Relaxed structures from a DFT study of the step O-HfCl3* + H2O → O-HfCl2(OH)* + HCl (earlier: HfCl4 binds at O-H and loses Cl as HCl) on amorphous InGaZnO4 with 6.9 OH per nm²

They can include metastable forms, forms that only their symmetry keeps from distorting, and reference structures, such as a clean host or a free molecule. Many lattices were held, and may come from another functional. Learned potentials proposed many of the starting structures, and made any amorphous part.

A slab (3 Cl, 12 Ga, 13 H, 1 Hf, 12 In, 55 O and 12 Zn atoms), relaxed in r2SCAN+rVV10 with the first 49 atoms held:
108
Lattice="10.829 0 0 0.3179 10.7511 0 0 0 25" pbc="T T F"
H 6.159 1.301 4.788
H 9.985 6.903 4.75
O 6.706 1.677 5.482
H 1.831 8.44 5.487
O 10.09 6.826 5.7
O 8.868 9.608 5.8
H 6.772 5.285 5.884
O 2.513 8.651 6.131
H 3.297 10.146 6.311
O 6.423 4.947 6.713
Zn 3.717 7.121 6.652
Zn 6.086 3.032 6.78
O 2.601 5.678 6.766
Zn 0.766 6.134 6.838
Ga 9.493 8.29 6.821
In 7.698 0.346 6.874
O 3.888 10.652 6.912
O 5.386 7.717 7.192
O 0.259 7.92 7.801
O 4.489 2.702 7.864
Ga 4.83 9.322 7.923
O 7.258 2.042 8.019
O 1.716 3.176 7.993
Zn 1.709 9.127 7.986
H 9.552 5.044 8.146
O 6.345 10.305 8.126
In 2.622 1.39 8.152
O 10.501 5.272 8.197
O 8.415 7.617 8.2
In 3.377 4.463 8.328
In 6.727 6.307 8.395
O 9.246 10.389 8.537
O 0.994 0.127 8.631
O 3.435 8.629 8.993
In 5.629 1.426 9.35
O 4.987 5.459 9.332
Ga 10.218 0.599 9.431
O 8.09 4.944 9.369
O 9.913 2.411 9.484
Zn 8.079 2.971 9.499
In 7.68 9.351 9.533
In 0.573 3.853 9.64
In 10.23 7.105 9.588
O 3.678 0.929 9.87
O 2.184 5.177 9.933
Zn 4.381 7.154 10.131
O 6.287 7.765 10.135
O 6.467 2.804 10.714
Zn 2.419 8.977 10.718
O 0.571 8.507 10.628
O 6.602 0.102 10.727
Zn 5.686 4.601 11.026
O 10.428 5.532 10.968
O 1.524 2.397 11.077
O 8.785 8.308 11.12
Ga 8.683 5.002 11.18
O 10.03 0.345 11.314
Ga 2.908 1.242 11.554
O 3.238 7.348 11.622
Ga 10.254 9.307 11.834
O 8.92 3.317 11.92
O 7.158 5.712 11.947
Ga 7.138 7.581 11.932
In 2.216 5.458 12.016
O 2.865 10.228 12.072
O 4.198 4.674 12.33
In 6.428 1.264 12.364
In 10.742 2.197 12.413
O 4.331 1.71 12.681
O 5.82 8.687 12.717
Zn 3.977 8.609 12.902
O 0.934 4.09 13.378
Ga 4.675 3.357 13.478
O 1.172 6.687 13.45
O 10.675 9.552 13.633
O 6.496 2.998 13.697
Ga 8.265 3.44 13.677
Zn 1.746 10.234 13.717
O 1.366 1.348 13.769
O 8.02 7.861 13.763
O 7.188 0.06 13.901
H 1.737 7.338 13.919
O 9.394 2.059 14.182
O 9.077 4.969 14.242
Ga 6.766 9.176 14.227
Zn 9.024 0.186 14.385
O 2.752 8.7 14.412
Ga 10.948 5.483 14.478
Ga 8.316 6.502 14.994
In 1.649 2.866 15.119
O 3.727 3.468 15.075
H 3.158 8.771 15.287
Zn 10.611 8.6 15.422
H 10.058 2.188 15.536
H 3.918 4.247 15.611
O 10.072 6.84 15.566
O 5.785 8.88 15.725
O 1.165 4.783 15.944
O 6.872 6.12 15.984
H 6.371 6.934 16.147
O 9.943 10.319 16.146
O 10.731 2.168 16.31
H 5.845 9.585 16.378
H 0.717 4.845 16.795
Cl 2.552 1.111 16.932
Hf 0.131 0.411 17.244
Cl 1.474 8.854 17.235
Cl 10.143 0.72 19.396

A slab (3 Cl, 12 Ga, 13 H, 1 Hf, 12 In, 55 O and 12 Zn atoms), relaxed in rev-vdW-DF2 with the first 49 atoms held:
108
Lattice="10.829 0 0 0.3179 10.7511 0 0 0 25" pbc="T T F"
H 6.159 1.301 4.788
H 9.985 6.903 4.75
O 6.706 1.677 5.482
H 1.831 8.44 5.487
O 10.09 6.826 5.7
O 8.868 9.608 5.8
H 6.772 5.285 5.884
O 2.513 8.651 6.131
H 3.297 10.146 6.311
O 6.423 4.947 6.713
Zn 3.717 7.121 6.652
Zn 6.086 3.032 6.78
O 2.601 5.678 6.766
Zn 0.766 6.134 6.838
Ga 9.493 8.29 6.821
In 7.698 0.346 6.874
O 3.888 10.652 6.912
O 5.386 7.717 7.192
O 0.259 7.92 7.801
O 4.489 2.702 7.864
Ga 4.83 9.322 7.923
O 7.258 2.042 8.019
O 1.716 3.176 7.993
Zn 1.709 9.127 7.986
H 9.552 5.044 8.146
O 6.345 10.305 8.126
In 2.622 1.39 8.152
O 10.501 5.272 8.197
O 8.415 7.617 8.2
In 3.377 4.463 8.328
In 6.727 6.307 8.395
O 9.246 10.389 8.537
O 0.994 0.127 8.631
O 3.435 8.629 8.993
In 5.629 1.426 9.35
O 4.987 5.459 9.332
Ga 10.218 0.599 9.431
O 8.09 4.944 9.369
O 9.913 2.411 9.484
Zn 8.079 2.971 9.499
In 7.68 9.351 9.533
In 0.573 3.853 9.64
In 10.23 7.105 9.588
O 3.678 0.929 9.87
O 2.184 5.177 9.933
Zn 4.381 7.154 10.131
O 6.287 7.765 10.135
O 6.467 2.804 10.714
Zn 2.419 8.977 10.718
O 6.589 0.096 10.746
O 0.56 8.513 10.653
Zn 5.665 4.59 11.047
O 10.438 5.529 10.988
O 1.535 2.417 11.122
Ga 8.68 4.997 11.202
O 8.776 8.312 11.162
O 10.025 0.357 11.338
Ga 2.923 1.241 11.576
O 3.235 7.336 11.634
Ga 10.255 9.317 11.89
O 8.922 3.314 11.981
In 2.193 5.444 12.044
O 7.147 5.702 11.982
Ga 7.136 7.579 11.978
O 2.847 10.224 12.103
In 6.448 1.257 12.398
O 4.196 4.681 12.381
In 10.758 2.195 12.476
O 4.342 1.699 12.726
O 5.825 8.714 12.752
Zn 3.976 8.586 12.933
Ga 4.675 3.356 13.536
O 0.944 4.1 13.451
O 1.143 6.72 13.48
O 10.662 9.577 13.711
O 1.4 1.362 13.846
O 6.503 2.987 13.755
Ga 8.272 3.457 13.753
Zn 1.757 10.24 13.792
O 8.001 7.852 13.854
O 7.166 0.074 13.996
H 1.739 7.352 13.967
O 9.416 2.08 14.276
O 9.075 4.993 14.334
Ga 6.741 9.176 14.307
Zn 9.004 0.212 14.495
O 2.762 8.678 14.466
Ga 10.961 5.508 14.555
Ga 8.3 6.511 15.122
In 1.673 2.879 15.215
O 3.774 3.463 15.173
H 3.205 8.754 15.334
Zn 10.596 8.622 15.536
H 10.066 2.219 15.629
H 3.961 4.273 15.685
O 10.074 6.85 15.689
O 5.722 8.874 15.798
O 1.215 4.827 16.027
O 6.859 6.131 16.139
H 6.346 6.956 16.275
O 9.941 10.343 16.264
O 10.741 2.197 16.42
H 5.769 9.599 16.446
H 0.753 4.88 16.884
Cl 2.574 1.153 17.077
Cl 1.514 8.887 17.333
Hf 0.146 0.438 17.366
Cl 10.147 0.752 19.52

A slab (3 Cl, 12 Ga, 13 H, 1 Hf, 12 In, 55 O and 12 Zn atoms), relaxed in PBEsol with the first 49 atoms held:
108
Lattice="10.829 0 0 0.3179 10.7511 0 0 0 25" pbc="T T F"
H 6.159 1.301 4.788
H 9.985 6.903 4.75
O 6.706 1.677 5.482
H 1.831 8.44 5.487
O 10.09 6.826 5.7
O 8.868 9.608 5.8
H 6.772 5.285 5.884
O 2.513 8.651 6.131
H 3.297 10.146 6.311
O 6.423 4.947 6.713
Zn 3.717 7.121 6.652
Zn 6.086 3.032 6.78
O 2.601 5.678 6.766
Zn 0.766 6.134 6.838
Ga 9.493 8.29 6.821
In 7.698 0.346 6.874
O 3.888 10.652 6.912
O 5.386 7.717 7.192
O 0.259 7.92 7.801
O 4.489 2.702 7.864
Ga 4.83 9.322 7.923
O 7.258 2.042 8.019
O 1.716 3.176 7.993
Zn 1.709 9.127 7.986
H 9.552 5.044 8.146
O 6.345 10.305 8.126
In 2.622 1.39 8.152
O 10.501 5.272 8.197
O 8.415 7.617 8.2
In 3.377 4.463 8.328
In 6.727 6.307 8.395
O 9.246 10.389 8.537
O 0.994 0.127 8.631
O 3.435 8.629 8.993
In 5.629 1.426 9.35
O 4.987 5.459 9.332
Ga 10.218 0.599 9.431
O 8.09 4.944 9.369
O 9.913 2.411 9.484
Zn 8.079 2.971 9.499
In 7.68 9.351 9.533
In 0.573 3.853 9.64
In 10.23 7.105 9.588
O 3.678 0.929 9.87
O 2.184 5.177 9.933
Zn 4.381 7.154 10.131
O 6.287 7.765 10.135
O 6.467 2.804 10.714
Zn 2.419 8.977 10.718
O 0.566 8.514 10.635
O 6.589 0.101 10.731
Zn 5.691 4.596 11.025
O 10.431 5.528 10.963
O 1.528 2.399 11.091
O 8.781 8.311 11.129
Ga 8.687 4.998 11.176
O 10.029 0.356 11.317
Ga 2.915 1.243 11.557
O 3.24 7.346 11.617
Ga 10.249 9.32 11.841
O 8.927 3.325 11.952
In 2.23 5.441 12.022
O 7.162 5.697 11.955
Ga 7.142 7.566 11.95
O 2.866 10.226 12.078
O 4.218 4.681 12.343
In 6.439 1.259 12.374
In 10.751 2.2 12.433
O 4.341 1.704 12.686
O 5.823 8.668 12.744
Zn 3.981 8.605 12.9
O 0.938 4.078 13.4
Ga 4.681 3.35 13.481
O 1.202 6.665 13.454
O 10.653 9.569 13.649
O 6.504 2.986 13.718
Ga 8.265 3.465 13.705
Zn 1.726 10.234 13.712
O 1.381 1.346 13.786
O 8.025 7.837 13.785
O 7.166 0.053 13.935
H 1.765 7.356 13.91
O 9.384 2.059 14.208
O 9.083 4.968 14.328
Ga 6.774 9.151 14.255
Zn 8.996 0.187 14.421
O 2.717 8.671 14.378
Ga 10.981 5.487 14.505
In 1.665 2.861 15.147
O 3.754 3.449 15.091
Ga 8.348 6.521 15.069
H 3.072 8.73 15.288
H 10.031 2.195 15.434
Zn 10.621 8.63 15.467
H 3.912 4.264 15.603
O 10.123 6.859 15.589
O 5.821 8.839 15.77
O 1.207 4.789 15.971
O 6.956 6.245 16.153
H 6.451 7.091 16.219
O 9.92 10.327 16.176
O 10.697 2.192 16.28
H 5.899 9.551 16.428
H 0.723 4.808 16.816
Cl 2.52 1.235 17.048
Hf 0.106 0.48 17.247
Cl 1.534 8.959 17.191
Cl 10.098 0.785 19.387

A slab (2 Cl, 12 Ga, 14 H, 1 Hf, 12 In, 56 O and 12 Zn atoms), relaxed in r2SCAN+rVV10 with the first 49 atoms held:
109
Lattice="10.829 0 0 0.3179 10.7511 0 0 0 24" pbc="T T F"
H 6.159 1.301 4.788
H 9.985 6.903 4.75
O 6.706 1.677 5.482
H 1.832 8.44 5.487
O 10.09 6.826 5.7
O 8.868 9.608 5.8
H 6.772 5.285 5.884
O 2.513 8.651 6.131
H 3.297 10.146 6.311
O 6.423 4.947 6.713
Zn 3.717 7.121 6.652
Zn 6.086 3.032 6.78
O 2.601 5.678 6.766
Zn 0.766 6.134 6.838
Ga 9.493 8.29 6.821
In 7.698 0.346 6.874
O 3.888 10.652 6.912
O 5.386 7.717 7.192
O 0.259 7.92 7.801
O 4.489 2.702 7.864
Ga 4.83 9.322 7.923
O 7.258 2.042 8.019
O 1.716 3.176 7.993
Zn 1.709 9.127 7.986
H 9.552 5.044 8.146
O 6.345 10.305 8.126
In 2.622 1.39 8.152
O 10.501 5.272 8.197
O 8.415 7.617 8.2
In 3.377 4.463 8.328
In 6.727 6.307 8.395
O 9.246 10.39 8.537
O 0.994 0.127 8.631
O 3.435 8.628 8.993
In 5.629 1.426 9.35
O 4.987 5.459 9.332
Ga 10.218 0.599 9.431
O 8.09 4.944 9.369
O 9.913 2.411 9.484
Zn 8.079 2.971 9.499
In 7.68 9.351 9.533
In 0.573 3.853 9.64
In 10.23 7.105 9.588
O 3.678 0.929 9.87
O 2.184 5.177 9.933
Zn 4.381 7.154 10.131
O 6.286 7.765 10.135
O 6.467 2.804 10.714
Zn 2.419 8.978 10.718
O 0.571 8.511 10.586
O 6.591 0.094 10.717
O 1.538 2.362 11.023
O 10.399 5.496 10.951
Zn 5.668 4.591 11.05
O 8.763 8.279 11.206
O 10.005 0.341 11.313
Ga 8.689 4.91 11.288
Ga 2.947 1.239 11.595
O 3.3 7.366 11.643
Ga 7.083 7.528 11.821
Ga 10.276 9.294 11.81
O 7.15 5.7 11.946
In 2.291 5.469 12.018
O 8.902 3.247 12.134
O 2.969 10.187 12.064
In 6.586 1.374 12.32
In 10.766 2.211 12.371
O 4.226 4.638 12.413
O 4.444 1.708 12.623
Zn 4.09 8.631 12.915
O 5.979 8.413 12.966
O 0.979 4.141 13.294
O 1.25 6.757 13.416
Ga 4.766 3.303 13.531
O 7.364 0.005 13.635
O 1.509 1.348 13.611
O 10.785 9.486 13.569
O 6.598 3.04 13.738
Zn 1.825 10.207 13.742
H 1.8 7.379 13.935
O 9.151 5.244 13.973
Zn 9.178 0.145 14.1
Ga 8.397 3.499 14.06
O 9.633 2.028 14.378
Ga 0.178 5.593 14.424
Ga 6.808 9.317 14.378
O 2.901 8.763 14.485
O 8.223 8.197 14.674
In 1.645 2.902 14.951
O 3.773 3.238 15.13
Ga 8.468 6.469 15.243
H 3.528 8.994 15.195
Zn 10.11 8.691 15.403
O 5.409 9.518 15.518
O 10.256 6.836 15.729
H 4.278 2.812 15.835
O 1.172 4.77 15.839
O 8.555 3.484 16.031
O 9.948 10.479 16.02
O 7.115 5.703 16.165
H 5.658 10.164 16.194
H 7.878 4.01 16.491
H 6.506 6.346 16.541
Hf 9.331 1.588 16.565
O 0.625 1.982 16.554
H 0.758 4.897 16.699
Cl 6.918 1.065 16.878
H 0.927 2.145 17.456
Cl 9.686 1.914 18.91

A slab (2 Cl, 12 Ga, 14 H, 1 Hf, 12 In, 56 O and 12 Zn atoms), relaxed in rev-vdW-DF2 with the first 49 atoms held:
109
Lattice="10.829 0 0 0.3179 10.7511 0 0 0 24" pbc="T T F"
H 6.159 1.301 4.788
H 9.985 6.903 4.75
O 6.706 1.677 5.482
H 1.832 8.44 5.487
O 10.09 6.826 5.7
O 8.868 9.608 5.8
H 6.772 5.285 5.884
O 2.513 8.651 6.131
H 3.297 10.146 6.311
O 6.423 4.947 6.713
Zn 3.717 7.121 6.652
Zn 6.086 3.032 6.78
O 2.601 5.678 6.766
Zn 0.766 6.134 6.838
Ga 9.493 8.29 6.821
In 7.698 0.346 6.874
O 3.888 10.652 6.912
O 5.386 7.717 7.192
O 0.259 7.92 7.801
O 4.489 2.702 7.864
Ga 4.83 9.322 7.923
O 7.258 2.042 8.019
O 1.716 3.176 7.993
Zn 1.709 9.127 7.986
H 9.552 5.044 8.146
O 6.345 10.305 8.126
In 2.622 1.39 8.152
O 10.501 5.272 8.197
O 8.415 7.617 8.2
In 3.377 4.463 8.328
In 6.727 6.307 8.395
O 9.246 10.39 8.537
O 0.994 0.127 8.631
O 3.435 8.628 8.993
In 5.629 1.426 9.35
O 4.987 5.459 9.332
Ga 10.218 0.599 9.431
O 8.09 4.944 9.369
O 9.913 2.411 9.484
Zn 8.079 2.971 9.499
In 7.68 9.351 9.533
In 0.573 3.853 9.64
In 10.23 7.105 9.588
O 3.678 0.929 9.87
O 2.184 5.177 9.933
Zn 4.381 7.154 10.131
O 6.286 7.765 10.135
O 6.467 2.804 10.714
Zn 2.419 8.978 10.718
O 0.563 8.512 10.611
O 6.565 0.08 10.741
O 10.41 5.494 10.979
O 1.544 2.381 11.071
Zn 5.643 4.579 11.082
O 8.758 8.28 11.233
O 10 0.349 11.331
Ga 8.687 4.903 11.31
Ga 2.956 1.235 11.614
O 3.29 7.35 11.652
Ga 7.075 7.531 11.846
Ga 10.278 9.301 11.859
O 7.14 5.692 11.979
In 2.258 5.45 12.051
O 2.95 10.18 12.098
O 8.896 3.245 12.194
In 6.591 1.369 12.351
In 10.77 2.211 12.431
O 4.218 4.645 12.467
O 4.443 1.702 12.67
O 5.975 8.395 13.029
Zn 4.074 8.594 12.95
O 0.967 4.14 13.375
O 1.24 6.771 13.479
Ga 4.749 3.304 13.6
O 10.766 9.492 13.638
O 7.341 0.003 13.711
O 1.507 1.345 13.69
O 6.588 3.027 13.796
Zn 1.822 10.198 13.817
H 1.826 7.368 14.014
Ga 8.387 3.497 14.142
O 9.13 5.258 14.084
Zn 9.161 0.149 14.193
O 9.63 2.038 14.479
Ga 0.179 5.606 14.519
O 2.915 8.747 14.55
Ga 6.778 9.309 14.465
O 8.205 8.208 14.819
In 1.637 2.893 15.052
O 3.787 3.227 15.23
H 3.57 8.997 15.249
Ga 8.442 6.47 15.383
Zn 10.105 8.695 15.543
O 5.375 9.514 15.622
H 4.301 2.735 15.901
O 1.222 4.799 15.932
O 10.253 6.834 15.861
O 8.505 3.472 16.14
O 9.946 10.487 16.13
O 7.093 5.697 16.33
H 5.646 10.158 16.308
H 7.825 4.021 16.598
Hf 9.301 1.595 16.691
O 0.607 2.001 16.681
H 0.796 4.916 16.8
H 6.508 6.349 16.752
Cl 6.896 1.037 17.049
H 0.926 2.172 17.586
Cl 9.668 1.916 19.04

A slab (2 Cl, 12 Ga, 14 H, 1 Hf, 12 In, 56 O and 12 Zn atoms), relaxed in PBEsol with the first 49 atoms held:
109
Lattice="10.829 0 0 0.3179 10.7511 0 0 0 24" pbc="T T F"
H 6.159 1.301 4.788
H 9.985 6.903 4.75
O 6.706 1.677 5.482
H 1.832 8.44 5.487
O 10.09 6.826 5.7
O 8.868 9.608 5.8
H 6.772 5.285 5.884
O 2.513 8.651 6.131
H 3.297 10.146 6.311
O 6.423 4.947 6.713
Zn 3.717 7.121 6.652
Zn 6.086 3.032 6.78
O 2.601 5.678 6.766
Zn 0.766 6.134 6.838
Ga 9.493 8.29 6.821
In 7.698 0.346 6.874
O 3.888 10.652 6.912
O 5.386 7.717 7.192
O 0.259 7.92 7.801
O 4.489 2.702 7.864
Ga 4.83 9.322 7.923
O 7.258 2.042 8.019
O 1.716 3.176 7.993
Zn 1.709 9.127 7.986
H 9.552 5.044 8.146
O 6.345 10.305 8.126
In 2.622 1.39 8.152
O 10.501 5.272 8.197
O 8.415 7.617 8.2
In 3.377 4.463 8.328
In 6.727 6.307 8.395
O 9.246 10.39 8.537
O 0.994 0.127 8.631
O 3.435 8.628 8.993
In 5.629 1.426 9.35
O 4.987 5.459 9.332
Ga 10.218 0.599 9.431
O 8.09 4.944 9.369
O 9.913 2.411 9.484
Zn 8.079 2.971 9.499
In 7.68 9.351 9.533
In 0.573 3.853 9.64
In 10.23 7.105 9.588
O 3.678 0.929 9.87
O 2.184 5.177 9.933
Zn 4.381 7.154 10.131
O 6.286 7.765 10.135
O 6.467 2.804 10.714
Zn 2.419 8.978 10.718
O 0.57 8.513 10.59
O 6.575 0.089 10.721
O 1.528 2.359 11.039
O 10.403 5.498 10.954
Zn 5.677 4.586 11.057
O 8.761 8.281 11.209
O 9.998 0.347 11.311
Ga 8.692 4.905 11.278
Ga 2.939 1.234 11.595
O 3.299 7.362 11.638
Ga 7.082 7.523 11.821
Ga 10.278 9.305 11.812
In 2.297 5.456 12.028
O 7.162 5.695 11.956
O 2.965 10.18 12.069
O 8.91 3.264 12.162
In 6.573 1.353 12.335
In 10.763 2.203 12.395
O 4.244 4.649 12.419
O 4.435 1.701 12.626
Zn 4.093 8.609 12.915
O 5.985 8.372 13.003
O 0.982 4.141 13.318
Ga 4.754 3.298 13.529
O 1.309 6.745 13.466
O 1.51 1.335 13.629
O 10.776 9.482 13.578
O 6.586 3.016 13.742
O 7.663 10.718 13.658
Zn 1.822 10.19 13.753
H 1.883 7.367 13.991
Zn 9.157 0.129 14.128
Ga 8.39 3.482 14.085
O 9.155 5.233 14.085
O 9.621 2.009 14.391
Ga 6.791 9.284 14.426
Ga 0.212 5.596 14.467
O 2.938 8.772 14.495
O 8.196 8.184 14.825
In 1.641 2.891 14.974
O 3.776 3.235 15.139
H 3.615 9.044 15.173
Ga 8.512 6.463 15.366
Zn 10.12 8.697 15.439
O 5.373 9.541 15.537
H 4.278 2.742 15.816
O 10.314 6.857 15.776
O 1.218 4.77 15.875
O 9.982 10.474 16.036
O 8.456 3.393 16.052
H 5.658 10.185 16.22
O 7.283 5.647 16.415
H 7.876 4.066 16.507
Hf 9.311 1.57 16.598
O 0.602 1.994 16.577
H 0.774 4.864 16.737
Cl 6.964 0.9 17.043
H 6.768 6.253 16.973
H 0.878 2.186 17.494
Cl 9.728 1.933 18.926
